* amorphous Ta2O5 with 4.7 OH per nm², surface O atom (bonded to H and Ta, and to Ta of the adsorbate; level with the adsorbate-free surface's top heavy atom) beside the adsorbed product of the step O-H* + Ta(NMe2)5 → O-Ta(NMe2)4* + HNMe2, coverage 0.79 per nm²: HSE06 ΔSCF on r²SCAN+rVV10 geometries (remark: its lab check passed, but had no case like this; one small patch, and a learned potential made the glass; the surface is metastable, as it has a lower form; the product may have lower forms) BE(O 1s) relative to E_vac of the surface prior to adsorption (single-line experimental calibration) 536.69 eV, XPS chemical shift of O 1s from the substrate component 1.38 eV
* non-crystalline SiO₂ carrying 4.1 fluorine atoms per nm² of surface, surface O atom (bonded to Si, and to Mo of the adsorbate; 0.4 Å below the adsorbate-free surface's top heavy atom) beside reacted Mo(NMe2)4 (inserted into a surface Si-O bond), at a coverage of 0.69/nm²: r²SCAN ΔSCF on r²SCAN+rVV10 geometries (remark: its lab check passed, but had no case like this; one small patch, and a learned potential made the glass; the surface is metastable, as it has a lower form; other products may be lower) BE(O 1s) relative to E_vac of the surface prior to adsorption (single-line experimental calibration) 535.75 eV, XPS chemical shift of O 1s from the substrate component -3.05 eV, O 1s initial-state shift vs. the substrate line -2.33 eV, final-state relaxation term in BE(O 1s) − BE(substrate O 1s) -0.72 eV
* hydroxylated hexagonal La₂O₃(0001) (10.0 OH/nm²), surface O atom (bonded to H and La, and to Hf of the adsorbate; donating an H bond to O; 0.2 Å above the adsorbate-free surface's top heavy atom) beside the adsorbed product of the step O-Hf(C5H5)(NMe2)2* + H2O → O-Hf(C5H5)(NMe2)(OH)* + HNMe2 (earlier: HfCp(NMe2)3 binds at O-H and loses NMe2 as HNMe2), at a coverage of 0.83/nm²: r²SCAN ΔSCF on r²SCAN+rVV10 geometries (remark: its lab check passed, but had no case like this; one of several forms of this termination; the surface is metastable, as it has a lower form; the product may have lower forms; a little less sure, as it converged slowly) BE(O 1s) relative to E_vac of the surface prior to adsorption (single-line experimental calibration) 534.48 eV
* hydroxylated (001) surface of anatase TiO₂ with 4.7 terminal OH groups per nm², surface O atom (bonded to Ti, and to Ti of the adsorbate; level with the adsorbate-free surface's top heavy atom; one of 2 alike) beside the adsorbed product of the step O-H* + O-TiI3* → (O)2TiI2* + HI (earlier: TiI4 binds at O-H and loses I as HI), at a coverage of 0.78/nm²: PBEsol ΔSCF on r²SCAN+rVV10 geometries (remark: its lab check passed, but had no case like this; the real surface's full reconstruction is left out; the product may have lower forms) BE(O 1s) relative to E_vac of the surface prior to adsorption (single-line experimental calibration) 536.00 eV, XPS chemical shift of O 1s from the substrate component 0.32 eV
* hydroxylated (001) surface of monoclinic HfO₂ with 7.6 bridging OH groups per nm², O atom (bonded to C, and to Hf of the surface) of intact adsorbed acetylacetone (enol), at a coverage of 0.95/nm²: HSE06 ΔSCF on r²SCAN+rVV10 geometries (remark: its lab check passed, but had no case like this; at best metastable, as a reacted form is lower) BE(O 1s) relative to E_vac of the surface prior to adsorption (single-line experimental calibration) 536.92 eV, XPS chemical shift of O 1s from the substrate component 1.61 eV
* hydroxylated (001) surface of monoclinic ZrO₂ with 7.5 bridging OH groups per nm², surface O atom (bonded to 2 Zr; accepting an H bond from N; 0.8 Å below the adsorbate-free surface's top heavy atom) beside reacted Hf(NMe2)4 (turned into C8H26HfN4 (with H2 from the slab, on O)), at a coverage of 0.93/nm²: r²SCAN ΔSCF on r²SCAN+rVV10 geometries (remark: its lab check passed, but had no case like this; other products may be lower) BE(O 1s) relative to E_vac of the surface prior to adsorption (single-line experimental calibration) 534.21 eV, XPS chemical shift of O 1s from the substrate component -0.82 eV, O 1s initial-state shift vs. the substrate line -0.79 eV, final-state relaxation term in BE(O 1s) − BE(substrate O 1s) -0.03 eV
* θ-TaN(0001), with a full layer of NH in the places of the next N, O atom (in ClMoO2; bonded to Mo; accepting 2 H bonds from N; one of 2 alike) of the adsorbed product of the step N-H* + MoO2Cl2 → N-MoO2Cl* + HCl, coverage 1.12 per nm²: r²SCAN ΔSCF on r²SCAN+rVV10 geometries (remark: its lab check passed, but had no case like this; an idealized termination; the program warned about the relaxation's electronic state; the slab is probably too thin, so it may be 0.4 eV off; the product may have lower forms) O 1s core-level binding energy (CLBE, Fermi-level reference, aligned to one measured peak) 529.83 eV
* Si(111) with OH chemisorbed on all top-layer Si atoms, one per atom, surface O atom (bonded to H and Si, and to Mo of the adsorbate; 0.1 Å below the adsorbate-free surface's top heavy atom; one of 2 alike) beside reacted MoO2Cl2 (split into Cl2MoO (on O) and O (on Si)), at a coverage of 0.87/nm²: HSE06 ΔSCF on r²SCAN+rVV10 geometries (remark: its lab check passed, but had no case like this; an idealized termination; other products may be lower) BE(O 1s) relative to E_vac of the surface prior to adsorption (single-line experimental calibration) 536.83 eV
* ZnO(0001) (wurtzite, hydroxylated, 5.6 bridging OH/nm²), surface O atom (bonded to 2 H and Zn; donating 2 H bonds to O; 0.6 Å above the adsorbate-free surface's top heavy atom) beside reacted SiH4 (split into SiH3 (on O) and H (on Zn)), at a coverage of 0.92/nm²: HSE06 ΔSCF on r²SCAN+rVV10 geometries (remark: its lab check passed, but had no case like this; the slab has an unscreened polarization field; the slab's own field lowers the top's lines by roughly 0.2 eV against the substrate's; other products may be lower) BE(O 1s) relative to E_vac of the surface prior to adsorption (single-line experimental calibration) 535.62 eV, XPS chemical shift of O 1s from the substrate component 2.51 eV
* hydroxylated (010) face of beta-Ga₂O₃ bearing 5.8 terminal and 5.8 bridging OH groups per square nanometer, surface O atom (bonded to H and Ga, and to Zr of the adsorbate; accepting an H bond from O; 0.5 Å below the adsorbate-free surface's top heavy atom) beside the adsorbed product of the step O-H* + ZrCp(NMe2)3 → O-Zr(C5H5)(NMe2)2* + HNMe2, at a coverage of 0.73/nm²: HSE06 ΔSCF on r²SCAN+rVV10 geometries (remark: its lab check passed, but had no case like this; the product may have lower forms) BE(O 1s) relative to E_vac of the surface prior to adsorption (single-line experimental calibration) 536.62 eV, XPS chemical shift of O 1s from the substrate component 0.86 eV
* hydroxylated α-Al₂O₃(0001) (15.3 bridging OH/nm²), surface O atom (bonded to H and 2 Al, and to W of the adsorbate; donating 2 H bonds to O; 0.1 Å below the adsorbate-free surface's top heavy atom; one of 2 alike) beside the adsorbed product of the step O-WCl4* + H2O → O-WCl3(OH)* + HCl (earlier: WCl5 binds at O-H and loses Cl as HCl), at a coverage of 0.73/nm²: PBEsol ΔSCF on r²SCAN+rVV10 geometries (remark: its lab check passed, but had no case like this; the product may have lower forms) BE(O 1s) relative to E_vac of the surface prior to adsorption (single-line experimental calibration) 535.91 eV, XPS chemical shift of O 1s from the substrate component 1.57 eV